DFT results

Calculations on O7 Sn8 Te1 (Cm, no. 8) with rev-vdW-DF2 yield a harmonic average of the effective mass of holes over crystal directions of 0.867 m0.

Calculations on Al1 Cu2 Ga1 S4 (I-4, no. 82) (-1.5% uniaxial strain along [110]) with GLLB-SC yield a computed band gap of 2.96 eV.

Calculations on wurtzite HgSe (P63mc) with RPA@r²SCAN yield a total energy with respect to the NaCl-type structure of -116.8 meV atom⁻¹.

Calculations on Al3 Ti2 Zn3 (Pmmm, no. 47) with DFT (r2SCAN) yield a volume per atom of 14.9 A^3/atom.

With DFT (r2SCAN), we obtain for Al3 Fe2 Rh1 Ta3 (P-62m, no. 189) (on the lattice of Hf3RhFe2Al3) a transverse acoustic velocity vT in polycrystalline form of 2.514 km/s and a Debye temperature from elastic constants of 332.3 K.

Calculations on Co3 Cu1 Zr8 (C222, no. 21) (+0.5% biaxial strain in the (010) plane) with MACE-MPA-0 (machine-learned potential) yield a volume per atom of 18.7 A^3/atom.

Calculations on Ba1 Cd3 Mg2 (P4/mmm, no. 123) (on the lattice of BaMg2Au3) with hybrid DFT (HSE06) yield a computed band gap of 0.00 eV.

With DFT (PBEsol), we obtain for Pb3 S8 Zn5 (P3m1, no. 156) a volume per atom of 23.6 A^3/atom.

With DFT (r2SCAN), we obtain for Ba1 La2 O4 (Cmcm, no. 63) (-0.75% uniaxial strain along [100]) a volume per atom of 18.3 A^3/atom.

Calculations on As2 O8 Pb3 (C2/m, no. 12) with r²SCAN+rVV10 yield a crystal density of 7.820 g/cm3, an avg. NN distance rNN of 1.872 angstrom, an a-axis lattice constant of 9.515 angstrom, a cell parameter along the b axis of 5.940 angstrom, a c-axis lattice parameter of 7.564 angstrom and a conventional-cell β of 116.7 deg. Experimentally, As2 O8 Pb3 (phase not stated) has a density of 7.8 g/cm³.

With SevenNet-l3i5 (machine-learned potential), we obtain for Hg1 Mg5 Se3 Te3 (P3m1, no. 156) a minimum optical phonon frequency ω_min at the Γ point (imaginary modes negative) of 20.90 cm^-1.

With MACE-MPA-0 (machine-learned potential), we obtain for SrCu2S4 (I41/a) a bulk modulus B of 58 GPa.